{"formula": "amorphous In-Ga-Zn oxide (In:Ga:Zn = 1:3:2)", "case": "In atom (bonded to 5 O; 2.92 Å from the defect) at an O vacancy (charge +2; the missing O was bonded to 1 In, 1 Ga and 1 Zn; nearest metals Zn at 2.4 Å, In at 2.9 Å, Ga at 3.2 Å, Ga at 3.3 Å and Ga at 3.4 Å)", "xc": "HSE06 on r²SCAN geometries", "remark": "such values missed their lab check, which had only other elements; a learned potential made the glass", "quadrupole coupling C_Q of ¹¹⁵In [MHz]": 475}
{"formula": "amorphous In-Ga-Zn-O (In:Ga:Zn = 2:1:2)", "case": "In atom (with a share of the trapped electrons; neighbours O at 2.14, 2.15, 2.20 and 2.34 Å; nearest metal Ga at 2.69 Å; 1.87 Å from the defect) at an O vacancy holding one H (charge -1; as H on metal; the missing O was bonded to 1 In, 1 Ga and 2 Zn; nearest metals Ga at 1.5 Å, In at 1.9 Å, Zn at 2.2 Å, In at 3.0 Å and In at 3.6 Å)", "xc": "LAK on r²SCAN geometries", "remark": "such values missed their lab check, which had only other elements; a learned potential made the glass; metals trap two of the electrons, and in HSE06 such forms are almost never as stable as charge +1", "quadrupole coupling C_Q of ¹¹⁵In [MHz]": -266, "field-gradient asymmetry η": 0.65}
{"formula": "a-InGaZnO4 model prepared by cooling at 3 K/ps", "case": "In atom (bonded to 6 O at 2.09 to 2.28 Å), defect-free quenched configuration #7", "xc": "r²SCAN with semicore states", "remark": "such values missed their lab check, which had only other elements; a learned potential made the glass", "quadrupole coupling C_Q of ¹¹⁵In [MHz]": -177}
{"formula": "non-crystalline In-Ga oxide of metal composition In:Ga = 3:1", "case": "In atom (bonded to 6 O at 2.12 to 2.23 Å), defect-free quenched configuration #1", "xc": "r²SCAN", "remark": "such values missed their lab check, which had only other elements; a learned potential made the glass", "quadrupole coupling C_Q of ¹¹⁵In [MHz]": -31, "field-gradient asymmetry η": 0.29}
{"formula": "non-crystalline In-Ga oxide of metal composition In:Ga = 1:1", "case": "In atom (bonded to 6 O; 3.28 Å from the defect) at interstitial H (charge -1; as H on metal; nearest metals Ga at 1.7 Å, In at 2.0 Å, Ga at 2.7 Å, In at 3.3 Å and In at 3.3 Å)", "xc": "HSE06 on r²SCAN geometries", "remark": "such values missed their lab check, which had only other elements; a learned potential made the glass; usually not the lowest form at this charge; the sign means little, as η is near 1", "quadrupole coupling C_Q of ¹¹⁵In [MHz]": 199}
{"formula": "amorphous In-Ga-Zn oxide (In:Ga:Zn = 5:1:6)", "case": "In atom (bonded to 6 O; to 5 O without the defect; 2.93 Å from the defect) at an O vacancy (charge 0; the missing O was bonded to 3 In and 1 Zn; nearest metals In at 1.5 Å, Zn at 1.8 Å, In at 2.3 Å, In at 2.9 Å and Zn at 3.3 Å)", "xc": "r²SCAN", "remark": "such values missed their lab check, which had only other elements; a learned potential made the glass; the sign means little, as η is near 1", "quadrupole coupling C_Q of ¹¹⁵In [MHz]": -308, "field-gradient asymmetry η": 0.94}
{"formula": "amorphous In-Ga-Zn-O (In:Ga:Zn = 4:2:3)", "case": "In atom (bonded to 6 O; 3.48 Å from the defect) at interstitial H (charge -1; as a hydroxyl; nearest metals Zn at 2.6 Å, In at 2.6 Å, In at 2.7 Å, Ga at 2.8 Å and Ga at 3.1 Å)", "xc": "r²SCAN", "remark": "such values missed their lab check, which had only other elements; a learned potential made the glass; it may ionize in a larger cell; metals trap two of the electrons, and in HSE06 such forms are almost never as stable as charge +1", "quadrupole coupling C_Q of ¹¹⁵In [MHz]": -280, "field-gradient asymmetry η": 0.46}
{"formula": "amorphous In-Ga-Zn-O (In:Ga:Zn = 2:3:1)", "case": "In atom (bonded to 6 O; 3.47 Å from the defect) at an O vacancy holding one H (charge +1; as H on metal; the missing O was bonded to 2 In, 1 Ga and 1 Zn; nearest metals Ga at 1.8 Å, In at 2.1 Å, Zn at 2.5 Å, In at 2.5 Å and In at 3.6 Å)", "xc": "LAK on r²SCAN geometries", "remark": "such values missed their lab check, which had only other elements; a learned potential made the glass", "quadrupole coupling C_Q of ¹¹⁵In [MHz]": 90}
{"formula": "amorphous In-Ga oxide (In:Ga = 1:2)", "case": "In atom (with a share of the trapped electrons; neighbours O at 2.13, 2.24 and 2.28 Å; nearest metal In at 2.94 Å; 1.91 Å from the defect) at an O vacancy (charge 0; the missing O was bonded to 4 In; nearest metals In at 1.9 Å, In at 2.1 Å, In at 2.2 Å, Ga at 3.3 Å and In at 3.6 Å)", "xc": "HSE06 on r²SCAN geometries", "remark": "such values missed their lab check, which had only other elements; a learned potential made the glass", "quadrupole coupling C_Q of ¹¹⁵In [MHz]": -265, "field-gradient asymmetry η": 0.68}
{"formula": "amorphous In-Ga-Zn-O (In:Ga:Zn = 3:1:2)", "case": "In atom (bonded to 5 O at 2.07 to 2.34 Å), defect-free quenched configuration #3", "xc": "HSE06 on r²SCAN geometries", "remark": "such values missed their lab check, which had only other elements; a learned potential made the glass", "quadrupole coupling C_Q of ¹¹⁵In [MHz]": -156}
{"formula": "amorphous In-Ga-Zn-O (In:Ga:Zn = 1:2:1)", "case": "In atom (with a share of the trapped electrons; neighbours O at 2.07, 2.11, 2.20, 2.23 and 2.32 Å; nearest metal In at 2.76 Å; 2.04 Å from the defect) at an O vacancy (charge 0; the missing O was bonded to 3 In; nearest metals In at 1.8 Å, In at 2.0 Å, In at 2.6 Å, Ga at 3.4 Å and Ga at 4.0 Å)", "xc": "r²SCAN", "remark": "such values missed their lab check, which had only other elements; a learned potential made the glass; includes a lasting rearrangement of the glass", "quadrupole coupling C_Q of ¹¹⁵In [MHz]": 214, "field-gradient asymmetry η": 0.65}
{"formula": "amorphous In-Ga-Zn-O (In:Ga:Zn = 3:2:1)", "case": "In atom (bonded to 5 O; 2.58 Å from the defect) at interstitial H (charge +1; as a hydroxyl; nearest metals Ga at 2.4 Å, In at 2.6 Å, Zn at 2.6 Å, Ga at 2.8 Å and In at 3.1 Å)", "xc": "LAK on r²SCAN geometries", "remark": "such values missed their lab check, which had only other elements; a learned potential made the glass; the sign means little, as η is near 1", "quadrupole coupling C_Q of ¹¹⁵In [MHz]": -144}